Crystal	Space group	Functional	Result
Ca4Si3O9(OH)2	Ama2	r²SCAN+SOC	VB spin splitting 1 meV; spin-orbit-induced spin splitting in the conduction band 0.00 meV
Hf3NbC2N2	R-3m	r2SCAN	dNN(Hf–C) 2.24 Å; dNN(Hf–N) 2.26 Å; dNN(Nb–C) 2.27 Å
Ag2AuIn	I4/mmm	r2SCAN	C11 123 GPa; C12 111 GPa; C13 83.9 GPa; C33 121 GPa; C44 31.2 GPa; C66 48.5 GPa
CaYbPBr	R3m	HSE06	calculated bandgap 1.29 eV
Na₂CuV₂O₄F₆·2H₂O	P2₁/c	r2SCAN	C46 -4.0 GPa
LaAg4Al	Cmmm	r2SCAN	R at λ = 450 nm 45 %; R at λ = 550 nm 60 %; R at λ = 633 nm 68 %; R at λ = 650 nm 69 %
Sr2IrZn3	Fmmm	r2SCAN	Sr 4d contribution to N(EF) in states per eV per Sr atom 0.64; Ir 5d contribution to N(EF) in states per eV per Ir atom 0.52; Zn 3d contribution to N(EF) in states per eV per Zn atom 0.010
Na₄Y₃NpTe₈	R-3m	r²SCAN+rVV10	Np-projected spin moment magnitude from a calculation with spin-orbit coupling 3.68 μB